Computed values

compound  case  theory  remark  ¹⁷O quadrupolar coupling constant C_Q [MHz]
melt-quenched amorphous InGaZnO$_{4}$ (quench rate 270 K/ps)  O atom (bonded to 2 Ga and 1 Zn; 3.44 Å from the defect) at an O vacancy holding two H (charge +2; as one H on metal and a hydroxyl; the missing O was bonded to 2 In, 1 Ga and 1 Zn; nearest metals Ga at 1.7 Å, Zn at 2.2 Å, In at 2.3 Å, In at 2.3 Å and In at 3.7 Å)  HSE06 on r2SCAN geometries  such values missed their lab check; a learned potential made the glass  5.47